Calculated properties

According to r²SCAN+rVV10, BaSeS3 (Pnma, orthorhombic) (600 K) has a κ_lat of 0.67 W/(m K), a lattice contribution to thermal conductivity in the isotopically pure limit of 0.67 W/(m K), a lattice thermal conductivity including grain-boundary scattering (100 nm grains) of 0.60 W/(m K), a phonon thermal diffusivity of 0.43 mm²/s, a constant-volume heat capacity of 1.54 MJ/(m³ K) and a heat-capacity-weighted anharmonic phonon linewidth as a percentage of frequency of 8.0.